Computed values

pristine Ru(0001), tricarbonyl(2,3-dimethylbutadiene)ruthenium adsorbed on a full inhibitor layer of trimethoxy(propyl)silane (bound by Si(nPr)(OMe)3 → SiC6H15O3* + ½ H2; 1.9 per nm²), surface cell area 1.57 nm², p = 10 Pa by transition-state theory on rev-vdW-DF2//r²SCAN+rVV10 (remark: not checked against measurements; with estimated vibrations) -> log10 of the equilibrium fractional coverage by the intact molecule, ignoring reactions (250 °C) -11.4
ZrO₂ (zirconia) [Pca2₁, #29], Ca substituting for Zr (CaZr) by r²SCAN with HSE06 band edges (remark: a further charge may be stable) -> highest stable charge 0.00 e, lowest stable charge -2 e
polar o-ZrO₂ with 6.25% of the cations replaced by Al and 1.56% of the O sites left vacant as compensation, fully relaxed, single Zr₃₀Al₂O₆₃ SQS by r²SCAN -> mean static permittivity (at fixed strain) 29.7, static permittivity along the long axis a (at fixed strain) 21.2, static permittivity along b (at fixed strain) 29.5, static permittivity along the polar axis c (at fixed strain) 38.4
NF₃ adsorbate on hydroxylated rutile SnO₂(110) with surface densities of 4.7 nm⁻² terminal OH and 4.7 nm⁻² bridging OH, molecular adsorption, coverage 0.78 nm⁻² by rev-vdW-DF2//r²SCAN+rVV10 (remark: not checked against measurements; depends on the slab's thickness) -> adsorption energy (negative if bound) -0.18 eV
reaction [Zn(SO₄)(H₂O)₅](aq) ⇌ [Zn(SO₄)(OH)(H₂O)₄]⁻(aq) + H⁺(aq), ligand, in any protonation state: sulfate by ωB97M-V/SMD//B3LYP-D4 with 12 explicit outer waters plus a DLPNO-CCSD(T) correction found without them (remark: the same calculation in ωB97M-V/SMD missed its lab check; the method's mean absolute error on like measurements is 1.9 log units) -> pKa at 25 °C 8.0
unsupported (10-10) nanosheet of 6 cation layers taken from the wurtzite polymorph of ZnO (P6_3mc), -2% in-plane biaxial strain, unpassivated by PBEsol on r²SCAN+rVV10 geometries (remark: not checked against measurements) -> surface energy (mean of both faces, relative to the equally strained crystal) 1.10 J/m2, energy relative to the bulk wurtzite (P63mc) phase without strain 196.8 meV per cation, energy of the equally strained crystal that it was cut from relative to the bulk wurtzite (P63mc) phase without strain 12.4 meV per cation, magnitude of the difference between its faces' vacuum levels 0.02 eV
TiClBr₂⁺ formation from gas-phase TiCl₂Br₂ (e⁻ + TiCl₂Br₂ → TiClBr₂⁺ + Cl + 2e⁻) by PBE0-D3(BJ)//ωB97X-D3(BJ) (remark: not checked against measurements) -> thermochemical threshold energy at 0 K 12.57 eV
gaseous BMe(NEt2)⁺, singlet, cation of: (diethylamido)(methyl)boron by ωB97X-D3(BJ) -> zero-point energy 4.921 eV
amorphous InGaZnO4 (cooled at 270 K/ps), O atom (bonded to 1 In, 1 Ga and 1 Zn at 1.80 to 2.05 Å), defect-free, quenched sample 8 by r²SCAN (remark: such values missed their lab check; a learned potential made the glass) -> quadrupole coupling C_Q of ¹⁷O 4.33 MHz, field-gradient asymmetry η 0.84
Ir (iridium) [Fm-3m, #225], P on a lattice site (PIr) by r²SCAN + defect scattering theory (remark: spin-orbit coupling would change it) -> residual resistivity in the dilute limit 4.87 μΩ cm per at.%
a-SiO₂ with a surface OH coverage of 4.1 per nm², (1-ethyl-1,4-cyclohexadiene)(ethylbenzene)ruthenium adsorbed on a full inhibitor layer of (dimethylamino)trimethylsilane (bound by SiMe3(NMe2) + H* → SiC3H9* + C2H7N; 2.8 per nm²), less one molecule per cell,, surface cell area 1.45 nm², p = 10 Pa by transition-state theory on r²SCAN+rVV10 (remark: not checked against measurements; one patch of a glass that a learned potential made; the slab has a lower form; with estimated vibrations) -> log10 of the equilibrium fractional coverage by the intact molecule, ignoring reactions (250 °C) -7.8
gaseous CoClBr2, name: dibromochlorocobalt by PBE0-D3(BJ)//ωB97X-D3(BJ) (remark: not checked against measurements; not a one-electron transition, so may not be a spectrum's first strong band) -> vertical electron affinity 4.00 eV, anion vertical detachment energy 4.64 eV
diffusion of F through the fcc Al lattice by RPBE (remark: the same calculation in r2SCAN missed its lab check) -> migration barrier of the pair of substitutional F and a vacancy on Al sites 0.87 eV, migration barrier of the interstitial F 0.43 eV
*CH₂ → *CH + *H on the Al/Co-terminated CoAl(110) facet by RPBE//rev-vdW-DF2 (remark: not checked against measurements) -> reaction energy (each species adsorbed separately) -0.62 eV
bare Rh(111) surface, Cl atom (bonded to 3 Rh of the surface; one of 4 alike) of reacted GeCl4 (split into Ge (on Rh) and 4 × Cl (on Rh)), at a coverage of 1.01/nm² by r²SCAN+rVV10 (remark: other products may be lower) -> shortest bond length Cl-Rh (to the surface) 2.41 Å, longest bond length Cl-Rh (to the surface) 2.45 Å, height above the adsorbate-free surface's top heavy atom 1.9 Å
*SiCl₃N(CH₃)₂ → *SiCl₂N(CH₃)₂ + *Cl on t-WSi₂(112) (tetragonal phase, Si-terminated) by RPBE//rev-vdW-DF2 (remark: not checked against measurements) -> reaction energy (each species adsorbed separately) -1.34 eV
bond scission of adsorbed BI₂ that gives BI* and I* on copper (111) by optB88-vdW//rev-vdW-DF2 (remark: not checked against measurements) -> reaction energy (each species adsorbed separately) -0.62 eV
amorphous gallium zinc oxide with an atomic Ga:Zn ratio of 2:1, O atom (bonded to 3 Ga; 2.38 Å from the defect) at an O vacancy (charge +2; the missing O was bonded to 3 Ga; nearest metals Ga at 2.2 Å, Ga at 2.2 Å, Ga at 2.8 Å, Ga at 3.3 Å and Zn at 3.4 Å) by LAK on r²SCAN geometries (remark: such values missed their lab check; a learned potential made the glass; includes a lasting rearrangement of the glass) -> quadrupole coupling C_Q of ¹⁷O 5.16 MHz
a-Al₂O₃ with a surface OH coverage of 7.2 per nm², reaction MoCl5 → MoCl4* + Cl* at a full inhibitor layer of hexanethiol (bound by HexSH + OH* → C6H13S* + H2O; 4.5 per nm²), cell footprint 1.11 nm² by r²SCAN+rVV10 (remark: not checked against measurements; a surface atom is drawn up, over an unknown barrier; one patch of a glass that a learned potential made; the slab has a lower form) -> reaction energy (from the separated reactants to the adsorbed products) 0.73 eV
a-HfO₂ with a surface OH coverage of 6.7 per nm², reaction O-H* + HfI4 → O-HfI3* + HI at a full inhibitor layer of aniline (bound by aniline + OH* → C6H6N* + H2O; 4.2 per nm²), less one molecule per cell,, surface cell area 1.19 nm², p = 10 Pa by transition-state theory on ωB97M-V//r²SCAN+rVV10 (remark: not checked against measurements; one patch of a glass that a learned potential made; with estimated vibrations) -> log10 of the net rate per site in s⁻¹, ignoring competing reactions (150 °C) 1.1, log10 of the net rate per site in s⁻¹, ignoring competing reactions (250 °C) 0.5, log10 of the net rate per site in s⁻¹, ignoring competing reactions (350 °C) 0.1
gas-phase dissociation GeCl(NMe2)2⁺ → Ge(NMe2)2⁺ + Cl by ωB97M-V//ωB97X-D3(BJ) (remark: not checked against measurements) -> dissociation energy at 0 K 3.10 eV
Cl-capped silicon (100)-(2×1) surface, one Cl on each atom of the dimers, reaction SiH4 → SiH3* + H* (opening one of the surface's Si-Si bonds), cell footprint 1.18 nm² by r²SCAN+rVV10 (remark: not checked against measurements) -> reaction energy (from the separated reactants to the adsorbed products) 0.54 eV
rearranged form of amorphous Si3N4 with NH2 and NH, one impact of a neutral 15 eV Ar atom, incident along the normal, on a line that passes 1.12 Å from N 4.2 Å below the top and 0.41 Å from Si 5.2 Å below the top, slab at 0 K by r²SCAN molecular dynamics (remark: the total energy wasn't well conserved; one trajectory, not a mean; a learned potential made the glass) -> kinetic energy of the atoms that stay (at the run's end, after 318 fs) 2.85 eV, gain in potential energy (at the run's end, after 318 fs) 2.79 eV, energy carried off by the damping that stands for the surrounding solid (at the run's end, after 318 fs) 6.99 eV
polar orthorhombic (Pca21) Hf0.5Zr0.5O2 with Ba on 3.12% of the cation sites and compensating vacancies on 1.56% of the O sites, (111) film at -3% biaxial strain, one quasi-random Zr16Hf15BaO63 cell by HSE06 on r²SCAN+rVV10 geometries (remark: not checked against measurements) -> computed band gap (counting any defect levels) 5.39 eV
EtOH adsorbed on diamond(100)-(2×1), with one H on each dimer atom, coverage 0.99 per nm², intact by r²SCAN+rVV10 (remark: not checked against measurements) -> adsorption energy (negative if bound) -0.28 eV
CaF2-type nickel disilicide, In substituting for Ni (InNi) by PBEsol (remark: not checked against measurements) -> change in formation energy at a hydrostatic volume change of -1.5% 382 meV, change in formation energy at a hydrostatic volume change of +1.5% -371 meV, change in formation energy at -2% biaxial strain in the (001) plane 275 meV, change in formation energy at +2% biaxial strain in the (001) plane -216 meV, change in formation energy at -1% strain under uniaxial stress along [100] 50 meV, change in formation energy at +1% strain under uniaxial stress along [100] -39 meV
aqueous cleavage of the Si-O bond of Si(OH)-O at a corner of the cage Si4O6, whose other corners bear H (a cluster model of SiO2) by acid hydrolysis with H3O⁺, plus 3 explicit H2O, etchant conc. 1 M, proceeding associatively by ωB97M-V/SMD//B3LYP-D4 (remark: this method missed its lab check; probably too high, as the hydronium must stay beside the bond) -> electronic energy of the reactant complex relative to the separated reactants -36.1 kJ/mol, electronic energy of the first transition state relative to the separated reactants (Si-O forms) -3.8 kJ/mol, electronic energy of the intermediate relative to the separated reactants (adduct) -9.6 kJ/mol, electronic energy of the second transition state relative to the separated reactants (Si-O breaks and 2 H transfers) 7.3 kJ/mol, electronic energy of the product complex relative to the separated reactants -84.9 kJ/mol
reaction O2* → 2 O* on Ni/Si-terminated NiSi(010) (axes b < a < c) by harmonic transition-state theory on RPBE//rev-vdW-DF2 (remark: it probably has a faster way to split; no saddle was found on the path) -> log10 of the forward rate constant in s⁻¹ (200 °C) 13.0, log10 of the forward rate constant in s⁻¹ (300 °C) 13.1, log10 of the forward rate constant in s⁻¹ (400 °C) 13.1, log10 of the backward rate constant in s⁻¹ (300 °C, per site at unit coverages) -20.8, log10 of the reaction probability per collision from the gas (300 °C) 0.0
an extra Cu atom in amorphous ZrO2, charge +2, mean over cells by r²SCAN (remark: a learned potential made the glass) -> Bader charge of Cu (at the transition state of migration) 1.07 e, net spin moment (at the transition state of migration) 1 μB, distance from Cu to its nearest atom (at the transition state of migration) 1.83 Å, strain energy of the glass (at the transition state of migration) 2.94 eV
AlH2(EtCp) adsorbed on Al/Ir-terminated IrAl(110) by detailed balance with unit sticking on rev-vdW-DF2 (remark: this method missed its lab check on binding energies; a bond is so stretched that an adsorbate may be little more than its pieces; a pose with a barely broken bond is lower; some starts fell apart, so it may be short-lived) -> log10 of the desorption rate constant in s⁻¹ (200 °C) -17.1, log10 of the desorption rate constant in s⁻¹ (300 °C) -11.0, log10 of the desorption rate constant in s⁻¹ (400 °C) -6.7
the gas-phase reaction Mo(CO)5 + SiF(OH)(OSiH3)2 → MoH(OSiF(OSiH3)2)(CO)5, second reactant: a molecular model of a silanol beside a fluoride; surface modeled: silica by PW6B95-D3(BJ)//ωB97X-D3(BJ) (remark: not checked against measurements) -> activation enthalpy at 298 K (from separated reactants, singlet path) 70.2 kJ/mol
gaseous Ni(dmamp)⁺, triplet, cation of: (1-dimethylamino-2-methyl-2-propoxo)nickel by ωB97M-V//ωB97X-D3(BJ) (remark: the singlet is spin-contaminated, so the true gap may differ much) -> electronic energy of the singlet relative to the triplet 0.33 eV